DFT results

Al2C2Ta [Immm], at 1.5 GPa | PET-OMAD-S (machine-learned potential) | volume 11.8 Å³ per atom
CuNiPdSn [Pmmm], strained +3.6% in shear between [001] and [010] | DFT (PBEsol) | density of states within about 0.2 eV of the Fermi level 0.436 states/eV per atom | mean Fermi velocity 5.820 10⁵ m/s | energy relative to the unstrained cell 3.250 meV/atom | shear stress 2.225 GPa
CKN [R3m], at 20 GPa | DFT (r2SCAN) (remark: doubtful) | hole mass (harmonic mean over directions) 2.710 m_e
MgH12TeO9 [R3] | DFT (PBEsol) | bulk modulus 40 GPa
AuBiSr [P63/mmc] | PET-OMat-S (machine-learned potential) | elastic constant C44 16.20 GPa | Poisson's ratio (Hill average) 0.292 | longitudinal speed of sound in a polycrystal 2.803 km/s | transverse speed of sound in a polycrystal 1.519 km/s | elastic Debye temperature 161.4 K
MoRuV6 [P4/mmm] | DFT (PBEsol) | formation energy -0.19 eV per atom
S2SeTeZn4 [I-42m] | DFT (PBEsol) | formation energy -0.64 eV per atom
Mo2SSe3 [Cm], at 0.5 GPa | rev-vdW-DF2 | volume 20.2 Å³ per atom
MnFeCo2Ni [Fmm2] | vdW-DF2 | calculated band gap 0.00 eV
Ca3Ni2Sr2 [C2/m], using the Sr2Ca3Pt2 cell parameters | hybrid DFT (HSE06) | density of states within about 0.2 eV of the Fermi level 0.372 states/eV per atom
Au7CuPd [P-31m] | DFT (r2SCAN) | density 17.12 g/cm³ | mean distance to the nearest neighbour 2.801 Å | lattice constant a 4.999 Å | lattice constant c 13.88 Å
Se4SnZr [C2/m] | rev-vdW-DF2 | volume 26.4 Å³ per atom
Ag3Pt [I4/mmm] | hybrid DFT (HSE06) | volume 16.9 Å³ per atom
Sr2CoZnO2S2 [P3m1] | DFT (r2SCAN) | onset of strong absorption (10 per μm) 3.430 eV | reflectance at 589 nm 15.10 % | refractive index at 589 nm 2.254 | extinction coefficient at 589 nm 0.177 | refractive index at 193 nm 2.126 | extinction coefficient at 193 nm 1.186
LuTiZr6 [P-6m2] | SCAN (remark: doubtful: it includes the strain energy of another functional's geometry) | formation energy 0.03 eV per atom
CO2 [Pbcn] | r²SCAN+D3(BJ) | mean electron effective mass 0.71 electron masses
Pd2AgSn [P4/mmm] | DFT (PBEsol) | elastic Debye temperature 250.1 K
LaAgAuGa2 [P4/nmm] | DFT (PBEsol) | volume 20.4 Å³ per atom
RbGeBi [P63mc], +1.8% shear strain between [1-100] and [0001] | PET-OMAD-S (machine-learned potential) | energy relative to the unstrained cell 0.402 meV/atom | shear stress 0.197 GPa
Ta2Co3NiSi4 [P-4m2], on the lattice of Hf2Co3NiSi4 | PBEsol+SOC | density of states within about 0.2 eV of the Fermi level 0.601 states/eV per atom | largest spin moment on one atom 0.496 μB | largest orbital moment on one atom, in size 0.040 μB
CuLa3 [Cmcm] | PET-OMat-S (machine-learned potential) | shear modulus (Hill average) 16.53 GPa | Young's modulus (Hill average) 42.42 GPa | Poisson's ratio (Hill average) 0.283 | longitudinal speed of sound in a polycrystal 2.892 km/s | transverse speed of sound in a polycrystal 1.591 km/s | elastic Debye temperature 168.9 K
Ge2Ru2Sr [I4/mmm] | MACE-MPA-0 (machine-learned potential) | volume 20.1 Å³ per atom
C6H4BrNO3 [P21/c], at 3 GPa | HSE06+D3 | lattice constant a 6.604 Å | lattice constant b 10.33 Å | lattice constant c 9.472 Å | density 2.329 g/cm³ | mean distance to the nearest neighbour 1.214 Å | shortest distance from C to its first shell of neighbours 1.074 Å
cubic O6Pb2ScTa [Fm-3m], at 6 GPa | DFT (PBEsol) | mean electron effective mass 0.26 electron masses